compound, space group, method, V/N [Å3/atom]
Sc2Ni2Zn, P4/mbm, DFT (r2SCAN), 16